Q: What does r2SCAN give for Sr2Au6Ga (space group Fm-3m)?
A: The unscreened Drude ħω_p is 6.01 eV, the energy of the lowest plasmon mode is 11.01 eV, the plasmonic figure of merit −ε′/ε″ at 633 nm is 0.33, the solar-weighted absorptance of an optically thick sample is 30 %, the T_vis of a 10 nm film is 23 % and the mean imaginary part of the interband dielectric function from 800 to 2500 nm is 28.

Task: estimate the r2SCAN result for Pd5Ge (space group C2/m).
Answer: unscreened Drude ħω_p 3.63 eV, lowest unscreened intraband plasma energy over electric-field directions 3.41 eV, plasmonic figure of merit −ε′/ε″ at 633 nm 0.52, solar-weighted absorptance of an optically thick sample 34 %, T_vis of a 10 nm film 24 % and width of the energy range where the principal components of Re ε differ in sign 0.00 eV

Task: estimate the r2SCAN result for Zr3Ru2Si4 (space group C2/m).
Answer: unscreened Drude ħω_p 3.07 eV, lowest unscreened intraband plasma energy over electric-field directions 2.09 eV, energy of the lowest plasmon mode 19.25 eV, solar-weighted absorptance of an optically thick sample 46 %, T_vis of a 10 nm film 24 % and width of the energy range where the principal components of Re ε differ in sign 0.00 eV

Task: estimate the r2SCAN result for ZrTiSn (space group P4/nmm).
Answer: unscreened Drude ħω_p 3.21 eV, lowest unscreened intraband plasma energy over electric-field directions 2.22 eV, energy of the lowest plasmon mode 15.83 eV, solar-weighted absorptance of an optically thick sample 47 %, T_vis of a 10 nm film 24 % and width of the energy range where the principal components of Re ε differ in sign 0.00 eV

Task: estimate the r2SCAN result for La2MgNi4Sb3 (space group P-4m2).
Answer: unscreened Drude ħω_p 3.50 eV, lowest unscreened intraband plasma energy over electric-field directions 2.83 eV, energy of the lowest plasmon mode 14.75 eV, solar-weighted absorptance of an optically thick sample 50 %, T_vis of a 10 nm film 31 % and width of the energy range where the principal components of Re ε differ in sign 0.00 eV

Task: estimate the r2SCAN+rVV10 result for Y6GeTe3S2 (space group C2/m).
Answer: unscreened Drude ħω_p 3.55 eV, lowest unscreened intraband plasma energy over electric-field directions 2.53 eV, energy of the lowest plasmon mode 16.46 eV, solar-weighted absorptance of an optically thick sample 57 %, T_vis of a 10 nm film 50 % and width of the energy range where the principal components of Re ε differ in sign 0.58 eV

Task: estimate the r2SCAN result for W2Rh (space group I4/mmm).
Answer: unscreened Drude ħω_p 5.96 eV, lowest unscreened intraband plasma energy over electric-field directions 5.55 eV, plasmonic figure of merit −ε′/ε″ at 633 nm 0.01, solar-weighted absorptance of an optically thick sample 36 %, T_vis of a 10 nm film 12 % and width of the energy range where the principal components of Re ε differ in sign 0.00 eV

Task: estimate the r2SCAN result for YbPt4Hg (space group F-43m).
Answer: unscreened Drude ħω_p 4.40 eV, solar-weighted absorptance of an optically thick sample 40 %, T_vis of a 10 nm film 19 % and mean imaginary part of the interband dielectric function from 800 to 2500 nm 37

Task: estimate the r2SCAN result for ScNi2Ge2 (space group P4/nmm).
Answer: unscreened Drude ħω_p 4.91 eV, lowest unscreened intraband plasma energy over electric-field directions 4.70 eV, energy of the lowest plasmon mode 17.31 eV, solar-weighted absorptance of an optically thick sample 43 %, T_vis of a 10 nm film 30 % and width of the energy range where the principal components of Re ε differ in sign 0.00 eV

Task: estimate the r2SCAN result for Zn2Pt2O7 (space group Fd-3m).
Answer: unscreened Drude ħω_p 1.97 eV, solar-weighted absorptance of an optically thick sample 74 %, T_vis of a 10 nm film 82 % and mean imaginary part of the interband dielectric function from 800 to 2500 nm 7.7

Task: estimate the r2SCAN result for Rh2Te (space group P-62m).
Answer: unscreened Drude ħω_p 2.43 eV, energy of the lowest plasmon mode 21.56 eV, solar-weighted absorptance of an optically thick sample 45 %, T_vis of a 10 nm film 22 %, width of the energy range where the principal components of Re ε differ in sign 0.00 eV and mean imaginary part of the interband dielectric function from 800 to 2500 nm 31

Task: estimate the r2SCAN result for LaPdSiN (space group P4/nmm).
Answer: unscreened Drude ħω_p 3.97 eV, lowest unscreened intraband plasma energy over electric-field directions 3.53 eV, energy of the lowest plasmon mode 12.03 eV, solar-weighted absorptance of an optically thick sample 57 %, T_vis of a 10 nm film 53 % and width of the energy range where the principal components of Re ε differ in sign 0.00 eV

Task: estimate the r2SCAN result for La2CuZn3Ge4 (space group P-4m2).
Answer: unscreened Drude ħω_p 4.75 eV, lowest unscreened intraband plasma energy over electric-field directions 1.59 eV, energy of the lowest plasmon mode 14.29 eV, plasmonic figure of merit −ε′/ε″ at 633 nm 0.04, solar-weighted absorptance of an optically thick sample 40 % and T_vis of a 10 nm film 19 %

Q: What does r2SCAN+rVV10 give for LaCu2Sb2O4S2 (space group I4/mmm)?
A: The unscreened Drude ħω_p is 1.78 eV, the lowest unscreened intraband plasma energy over electric-field directions is 0.47 eV, the energy of the lowest plasmon mode is 0.95 eV, the spectral width of the transmission window above the plasmon is 0.17 eV, the solar-weighted absorptance of an optically thick sample is 74 % and the T_vis of a 10 nm film is 62 %.

Task: estimate the r2SCAN+rVV10 result for Ti2IrSe6 (space group C2/m).
Answer: unscreened Drude ħω_p 2.15 eV, lowest unscreened intraband plasma energy over electric-field directions 0.57 eV, energy of the lowest plasmon mode 7.89 eV, solar-weighted absorptance of an optically thick sample 61 %, T_vis of a 10 nm film 37 % and width of the energy range where the principal components of Re ε differ in sign 0.36 eV

Q: What does r2SCAN+rVV10 give for Ca8NiCu2 (space group C2/m)?
A: The unscreened Drude ħω_p is 2.63 eV, the lowest unscreened intraband plasma energy over electric-field directions is 2.21 eV, the energy of the lowest plasmon mode is 5.05 eV, the plasmonic figure of merit −ε′/ε″ at 633 nm is 1.3, the solar-weighted absorptance of an optically thick sample is 29 % and the T_vis of a 10 nm film is 54 %.

Q: What does r2SCAN give for ZrTaB4 (space group P6/mmm)?
A: The unscreened Drude ħω_p is 7.38 eV, the lowest unscreened intraband plasma energy over electric-field directions is 6.99 eV, the energy of the lowest plasmon mode is 22.24 eV, the plasmonic figure of merit −ε′/ε″ at 633 nm is 0.42, the solar-weighted absorptance of an optically thick sample is 34 % and the T_vis of a 10 nm film is 30 %.

Q: What does r2SCAN give for β-MoGe2 (space group I4/mmm)?
A: The unscreened Drude ħω_p is 2.21 eV, the lowest unscreened intraband plasma energy over electric-field directions is 2.02 eV, the energy of the lowest plasmon mode is 20.07 eV, the interband transition threshold is 0.72 eV, the solar-weighted absorptance of an optically thick sample is 47 % and the T_vis of a 10 nm film is 12 %.

Task: estimate the r2SCAN result for Ca2Zn (space group I4/mcm).
Answer: unscreened Drude ħω_p 4.51 eV, lowest unscreened intraband plasma energy over electric-field directions 4.33 eV, energy of the lowest plasmon mode 3.61 eV, spectral width of the transmission window above the plasmon 0.00 eV, plasmonic figure of merit −ε′/ε″ at 633 nm 2.8 and solar-weighted absorptance of an optically thick sample 22 %

Task: estimate the r2SCAN result for PdAg4Sn (space group C2/m).
Answer: unscreened Drude ħω_p 6.39 eV, lowest unscreened intraband plasma energy over electric-field directions 6.09 eV, plasmonic figure of merit −ε′/ε″ at 633 nm 1.1, solar-weighted absorptance of an optically thick sample 27 %, T_vis of a 10 nm film 36 % and width of the energy range where the principal components of Re ε differ in sign 0.00 eV

Q: What does r2SCAN give for Y6SeS5 (space group C2/m)?
A: The unscreened Drude ħω_p is 4.55 eV, the lowest unscreened intraband plasma energy over electric-field directions is 3.55 eV, the energy of the lowest plasmon mode is 2.99 eV, the spectral width of the transmission window above the plasmon is 0.00 eV, the plasmonic figure of merit −ε′/ε″ at 633 nm is 2.6 and the solar-weighted absorptance of an optically thick sample is 27 %.

Task: estimate the r2SCAN result for YSi3 (space group I4/mmm).
Answer: unscreened Drude ħω_p 4.25 eV, lowest unscreened intraband plasma energy over electric-field directions 3.72 eV, energy of the lowest plasmon mode 16.78 eV, plasmonic figure of merit −ε′/ε″ at 633 nm 0.09, solar-weighted absorptance of an optically thick sample 35 % and T_vis of a 10 nm film 14 %

Q: What does r2SCAN give for Zr4NSe5 (space group C2/m)?
A: The unscreened Drude ħω_p is 2.23 eV, the lowest unscreened intraband plasma energy over electric-field directions is 0.98 eV, the energy of the lowest plasmon mode is 19.39 eV, the solar-weighted absorptance of an optically thick sample is 59 %, the T_vis of a 10 nm film is 29 % and the width of the energy range where the principal components of Re ε differ in sign is 0.44 eV.

Q: What does r2SCAN give for Na2AgPbF6 (space group R3)?
A: The unscreened Drude ħω_p is 1.78 eV, the lowest unscreened intraband plasma energy over electric-field directions is 1.70 eV, the energy of the lowest plasmon mode is 1.33 eV, the interband transition threshold is 0.43 eV, the spectral width of the transmission window above the plasmon is 0.23 eV and the solar-weighted absorptance of an optically thick sample is 78 %.